DFT results

crystal; symmetry; functional; average volume per atom [Å³/atom]
AsPTa; Cm, No. 8; r2SCAN; 17.0